hexagonal MoZrN2 (#187) / MACE-MPA-0 (machine-learned potential) (remark: doubtful: it relaxed to a cell whose proportions differ from the given one's by over 8%) / V/N: 11 Å³ per atom
triclinic ZnAs2F12 (#2) / optB88-vdW / calculated direct band gap: 4.365 eV
monoclinic WMoP2Sb2 (#8) / DFT (LDA) / electronic density of states near the Fermi level (within about 0.2 eV): 0.228 states/eV per atom
tetragonal Ta2Mo5 (#139) / SevenNet-l3i5 (machine-learned potential) / V/N: 16 Å³ per atom
tetragonal W5RuNi2 (#115) / r2SCAN+rVV10 / E_f: 0.1 eV atom⁻¹
B20 CrGe (P213) / rSCAN / net magnetization: 1.0 μB/atom
Ga6N2P3As (P3m1), +4.5% shear strain between [1-100] and [0001] / MN15 / calculated direct band gap: 1.316 eV
tetragonal MnFe2Al3 (#123) / DFT-PBEsol / electronic density of states near the Fermi level (within about 0.2 eV): 0.963 states/eV per atom / near-EF spin polarization: -68.51 % / Voigt–Reuss–Hill shear modulus: 100.3 GPa / polycrystalline Young's modulus (Hill): 252.9 GPa / second-order elastic constant C11: 257.8 GPa / second-order elastic constant C12: 131.6 GPa
trigonal AgCu3Al6 (#156) / mBEEF / E_f: -0.2 eV atom⁻¹
CuCdAlSe3 (Cm) / DFT-r2SCAN / V/N: 24 Å³ per atom
trigonal Ge2As2Te5 (#164) / rev-vdW-DF2 / V/N: 28 Å³ per atom
monoclinic BaSrMgLaTe4 (#10) / r2SCAN+D4+SOC / V/N: 35 Å³ per atom
YNaGe2S4 (P2/m) / DFT-r2SCAN / calculated direct band gap: 1.423 eV
cubic ReMn2Ga (#225) / AM05 / lowest ω_opt(Γ) (< 0 if imaginary): 110.9 cm⁻¹
orthorhombic Ag6Au2In (#71) / DFT-r2SCAN / calculated density: 12.01 g cm⁻³ / mean nearest-neighbour distance: 2.881 Å / cell parameter a: 4.223 Å / unit-cell parameter b: 8.656 Å / c-axis lattice parameter: 8.747 Å / average distance from the Au site to its 12 nearest neighbors: 2.925 Å
MnRu4Pb3 (I4/mmm) / DFT-r2SCAN / E_f: 0.3 eV atom⁻¹